Computed values

SnGeSi4 [P3m1], at 4 GPa by r2SCAN meta-GGA → volumetric strain -4.457 %
ScCu2GaO4 [P-3m1], at 8 GPa by r2SCAN meta-GGA → volumetric strain -4.761 %
Co2Pt8ZnCd [I4/mmm], at 5 GPa by r2SCAN meta-GGA → volumetric strain -2.106 %
MgZn5O6 [P-3m1, trigonal], at a pressure of 12 GPa by r2SCAN meta-GGA → volumetric strain -5.488 %
TiCo2Al2 [I4/mmm, tetragonal], at a pressure of 4 GPa by GGA-PBEsol → volumetric strain -2.445 %
SiBr3 [R-3, rhombohedral], at a pressure of 1 GPa by HSE06+D3 → volumetric strain -12.49 %
ZrMoN [P4/nmm, tetragonal], at a pressure of 4 GPa by r2SCAN meta-GGA → volumetric strain -1.507 %
VF5 [P4/n, tetragonal], at a pressure of 1.5 GPa by HSE06+D3 → volumetric strain -11.40 %
Cs2Ba2AsSb [P4mm, tetragonal], at a pressure of 1 GPa by r2SCAN meta-GGA → volumetric strain -6.279 %
ordered Sn0.25Si0.25Ge0.5 [R3m, rhombohedral], at a pressure of 1 GPa by r2SCAN meta-GGA → volumetric strain -1.459 %
CoI3 [R-3, rhombohedral], at a pressure of 1.5 GPa by r²SCAN+rVV10 → volumetric strain -6.067 %
Au3AgZn4 [R-3m, rhombohedral], at a pressure of 20 GPa by r2SCAN meta-GGA → volumetric strain -10.89 %
Al2B3As3Sb2 [Imm2, orthorhombic], at a pressure of 16 GPa by r2SCAN meta-GGA (remark: doubtful: the k-mesh, or the interpolation on it, may be too coarse) → volumetric strain -13.40 %
Tl2CdZnF6 [P4/mmm, tetragonal], at a pressure of 8 GPa by r2SCAN meta-GGA → volumetric strain -8.266 %
Zr3S4Te2 [P-3m1, trigonal], at a pressure of 1.5 GPa by r²SCAN+rVV10 → volumetric strain -4.253 %
Tl2Ga2S3Te [P3m1, trigonal], at a pressure of 1 GPa by r²SCAN+D3(BJ) → volumetric strain -3.172 %